We ran DFT (PBEsol) on ordered CdS0.6Se0.4 (space group I-4m2) (uniaxial strain ε = +2% along [001]) and found that its strain-induced change in total energy is 0.876 meV per atom and its axial stress under uniaxial loading (tensile positive) is 0.556 GPa. When AgAuCuSbSe4 (space group P222) is calculated with r2SCAN meta-GGA, the formation energy per atom is 0.07 eV atom⁻¹. We ran DFT (PBEsol) on Cd6S5Se (space group P31m) and found that its bulk modulus K is 60 GPa. When zirconium titanium silicide (ZrTiSi) (space group P-62m) is calculated with r2SCAN meta-GGA, the basal-plane ρe-ph at 300 K is 73.90 μΩ·cm, the c-axis ρe-ph at 300 K is 17.66 μΩ·cm, the electron-phonon coupling constant λ is 0.213 and the electron mean free path (EMFP) at 300 K is 6.972 nm. We ran PET-OMat-S (machine-learned potential) on ordered Sn0.375Ge0.25Si0.375 (space group P3m1) (remark: without LO-TO splitting) and found that its highest phonon wavenumber at q = 0 (without LO–TO splitting) is 354 cm-1. When hR24-B3W is calculated with DFT (PBEsol), the elastic stiffness coefficient c33 is 475.2 GPa, the elastic stiffness coefficient c44 is 277.8 GPa, the polycrystalline Poisson's ratio ν (Hill average) is 0.177, the polycrystalline longitudinal sound velocity is 7.978 km s⁻¹, the isotropic aggregate VS is 4.997 km s⁻¹ and the Debye temperature from elastic constants is 785.7 K. We ran PET-MAD-S 1.6 (machine-learned potential) on TiNbAl4 (space group F-43m) and found that its mean atomic volume is 15.7 Å³/atom. When titanium zirconium carbide (Ti2ZrC3) (space group Immm) is calculated with PET-OMat-S (machine-learned potential), the formation energy per atom is -0.82 eV atom⁻¹. When monoclinic HfO2 (+3.38% [001]/[010] shear strain) is calculated with DFT (PBEsol), the strain-induced change in total energy is 4.000 meV per atom and the shear stress component is 3.300 GPa. When AlAs3BIn (space group Pmn21) is calculated with DFT (PBEsol), the isotropic aggregate VS is 2.962 km s⁻¹ and the Debye temperature from elastic constants is 356.2 K. We ran PET-MAD-S 1.6 (machine-learned potential) on Ba2RuRhSi2 (space group P-4m2) and found that its lowest ω_opt(Γ) (< 0 if imaginary) is 69.98 cm-1. When MgNi2Si2 (space group I4/mmm) is calculated with HISS, the theoretical band-gap energy is 0.00 eV. We ran PBEsol on HSE06 bands with spin–orbit coupling on SiGe (space group R-3m) (-1.5% biaxial strain in the (0001) plane) (remark: doubtful) and found that its directionally averaged hole mobility at 300 K is 5004 cm²/Vs, its average hole mobility in the strained plane at 300 K is 6964 cm²/Vs and its 300 K hole mobility in the direction normal to the strained plane is 1085 cm²/Vs. When scandium niobium tin germanide (Sc4Nb4Sn3Ge) (space group I4mm) is calculated with rev-vdW-DF2 (remark: doubtful: it includes the strain energy of another functional's geometry), the formation energy per atom is -0.43 eV atom⁻¹. We ran DFT (PBEsol) on ordered Mo0.5W1.5Nb (space group P4/mmm) and found that its mean atomic volume is 16.1 Å³/atom. We ran PET-OMAD-S (machine-learned potential) on LaAgW2O8 (space group I-4) and found that its bulk modulus K is 81 GPa. We ran DFT (PBEsol) on ordered HgSe0.5Te0.5 (space group P3m1) and found that its mean atomic volume is 31.7 Å³/atom. When Mg7Se6Te (space group R3m) is calculated with r2SCAN meta-GGA, the CBM effective mass is 0.22 m0. We ran HSE06 hybrid DFT on cesium barium phosphide (CsBaP) (space group P4/nmm) and found that its theoretical band-gap energy is 1.58 eV. We ran DFT-LDA on GaPOSeS2 (space group P1) and found that its mean atomic volume is 20.3 Å³/atom. When hafnium chloride (HfCl4) (space group I-42m) is calculated with HSE06+D3, the theoretical smallest direct gap is 6.515 eV. We ran r²SCAN+D3(BJ)+SOC on CdI2-type HfSe2 and found that its mean atomic volume is 25.2 Å³/atom. When Br2ILi (space group R-3m) is calculated with DFT-LDA, the lowest ω_opt(Γ) (< 0 if imaginary) is 54.62 cm-1. When Ga3PAs2 (space group P3m1) (+1.5% uniaxial strain along [0001]) is calculated with r2SCAN meta-GGA, the avg. transverse strain εT is -0.239 %. We ran HSE06 hybrid DFT on strontium gold oxide (SrAuO2) (space group C2/m) and found that its theoretical band-gap energy is 2.92 eV. When F3K3O3Te (space group R3) is calculated with r2SCAN meta-GGA, the low-frequency dielectric constant is 6.5. As measured, Al2Ru (Fddd) has a density of 6.206 g/cm³ (X-ray). We ran DFT (PBEsol) on Al2Ru (space group P4/mmm) and found that its theoretical density is 6.208 g cm⁻³, its mean nearest-neighbour distance is 2.571 Å, its lattice parameter a is 3.125 Å, its unit-cell edge length c is 8.494 Å and its average nearest-neighbor distance at the 12-coordinate Ru site is 2.729 Å. We ran HSE06 hybrid DFT on intermetallic WNi3Mg2 (space group P4/mmm) and found that its mean atomic volume is 13.3 Å³/atom. When Br2ClHK4 (space group P2/m) is calculated with r2SCAN meta-GGA, the lattice parameter a is 7.766 Å, the lattice constant b is 4.484 Å, the unit-cell edge length c is 7.791 Å, the theoretical density is 2.287 g cm⁻³, the mean nearest-neighbour distance is 3.111 Å and the β (conventional cell) is 109.3 degrees. We ran DFT (PBEsol) on lanthanum zirconium nitride (La3Zr2N4) (space group P-3m1) and found that its lowest ω_opt(Γ) (< 0 if imaginary) is 46.51 cm-1. We ran r2SCAN meta-GGA on Cu3TaS3Te (space group R3m) and found that its formation energy per atom is -0.64 eV atom⁻¹. When tin carbide (Sn3C) (space group R-3m) is calculated with r2SCAN meta-GGA, the ρλ along the c-axis is 14.02 10⁻¹⁶ Ω m².